{"formula": "Al2InPd8 (100)", "sg": "C2/m", "case": "12.9 Å thick", "xc": "HSE12", "density of states N(E) averaged over approximately EF ± 0.2 eV [states/eV per atom]": 0.285}
{"formula": "η2-AlCu", "sg": "C2/m", "case": "Bi substituting for Al (next to 5 Al and 6 Cu), 1 in 15", "xc": "r²SCAN+SOC", "density of states N(E) averaged over approximately EF ± 0.4 eV [states/eV per atom]": 0.235}
{"formula": "R-Nb2O5", "sg": "C2/m", "case": "(010) surface, 5.7 Å film", "xc": "r²SCAN", "IP [eV]": 6.62, "observed": "Nb2O5 (phase not stated): ionisation energy = 7.79 eV"}
{"formula": "strontium carbonate (SrCO3)", "sg": "P21/m", "case": "(010) facet, 5.1 Å thick", "xc": "LDA", "E_vac − E_CBM [eV]": 2.51}
{"formula": "Hf5Ge4", "sg": "P63/mcm", "case": "neutral Hf-site vacancy (8-fold site), supercell of 36 atoms, under germanium-rich conditions", "xc": "r²SCAN", "formation energy E_f [eV]": 1.09}
{"formula": "NbTi3Cr2N6", "sg": "P3m1", "xc": "PBEsol+DMFT", "long-time d-shell moment in the paramagnet (maximum over sites) [μ_B]": 2.536, "largest instantaneous d-electron local moment [μ_B]": 2.840}
{"formula": "W6MoNb", "sg": "Pmmm", "xc": "HSE12s", "density of states N(E) averaged over approximately EF ± 0.4 eV [states/eV per atom]": 0.347}
{"formula": "CeC3O6H3", "sg": "R3m", "xc": "HISS", "max. atomic spin moment ms [μ_B]": 0.953}
{"formula": "Sn2Nb (101)", "sg": "I4/mcm", "case": "8.6 Å thick", "xc": "r²SCAN+rVV10", "density of states N(E) averaged over approximately EF ± 0.2 eV [states/eV per atom]": 0.516}
{"formula": "Ru3IrSc2As4", "sg": "C222", "xc": "r²SCAN", "average distance from Ir to its 4 nearest neighbors [Å]": 2.442}
{"formula": "AlZrHf5As2", "sg": "Amm2", "xc": "PET-OMat-S (machine-learned potential)", "mean atomic volume [A^3/atom]": 19.8}
{"formula": "Sn2Ga3RhY3", "sg": "P-62m", "xc": "r²SCAN", "unit-cell edge length a [Å]": 7.233, "unit-cell edge length c [Å]": 4.321, "volumetric mass density [g/cc]": 6.922, "average distance from each atom to its closest neighbor [Å]": 2.780, "shortest interatomic distance [Å]": 2.687}
{"formula": "Hf2BiNaO6", "sg": "R3", "case": "neutral H at an interstitial site, 40-atom supercell", "xc": "r²SCAN", "total magnetic moment per cell [μ_B]": 1, "max. atomic spin moment ms [μ_B]": 0.216}
{"formula": "Cu2Nb3", "sg": "I4/mmm", "case": "W atom occupying a Nb lattice site (next to 2 Cu and 12 Nb), substitution level 1/15", "xc": "r²SCAN", "density of states N(E) averaged over approximately EF ± 0.4 eV [states/eV per atom]": 0.555}
{"formula": "TaRhCu3Ni", "sg": "R3m", "xc": "GGA-PBEsol", "incompressibility [GPa]": 230}
{"formula": "GaNi2Ca", "sg": "P63/mmc", "case": "neutral Ni-site vacancy, 32-atom supercell", "xc": "r²SCAN", "mean outward relaxation of the nearest neighbours around the defect [Å]": -0.020, "maximum change in position of a host atom [Å]": 0.153}
{"formula": "Zn2SiO4", "sg": "I-42d", "xc": "HSE", "median optical excitation energy [eV]": 13.35}
{"formula": "Zn2AuPd5Ca8", "sg": "Fmm2", "xc": "MACE-MPA-0 (machine-learned potential)", "incompressibility [GPa]": 42}
{"formula": "Ga2Ni4YLa", "sg": "P-6m2", "case": "neutral La-on-Ni antisite (next to 3 Ga, 1 La, 3 Ni and 3 Y), vs. pure elements, 32 atoms/cell", "xc": "TM", "remark": "doubtful: it includes the strain energy of another functional's geometry", "formation energy E_f [eV]": 2.07}
{"formula": "InPt3La2Si4", "sg": "C222", "xc": "rev-vdW-DF2", "density of states N(E) averaged over approximately EF ± 0.4 eV [states/eV per atom]": 0.305}
{"formula": "CdCuAgSiTe4", "sg": "I-4", "case": "Au atom occupying a Cd lattice site, substitution level 1/5", "xc": "r²SCAN", "unit-cell edge length a [Å]": 6.243, "unit-cell edge length c [Å]": 12.07, "avg. dopant–NN distance (4 neighbors) [Å]": 2.755, "volume change per atom [%]": -0.939}
{"formula": "Ir2CaSrSi2", "sg": "P4mm", "xc": "HISS", "density of states N(E) averaged over approximately EF ± 0.4 eV [states/eV per atom]": 0.368}
{"formula": "Zn2Ir4TiHf", "sg": "P4/mmm", "case": "neutral Ti-on-Ir antisite, 32-atom supercell", "xc": "GGA-PBEsol", "density of states N(E) averaged over approximately EF ± 0.4 eV [states/eV per atom]": 0.361}
{"formula": "TlFe2S2", "sg": "I4/mmm", "case": "neutral H at an interstitial site, vs. pure elements, 25 atoms/cell", "xc": "LDA", "remark": "doubtful: it includes the strain energy of another functional's geometry", "formation energy E_f [eV]": 0.62}